First-principles data

1. N2 on clean Pt(111), coverage 0.94 per nm², intact: RPBE closest bonding distance of adsorbate N to surface Pt 1.98 Å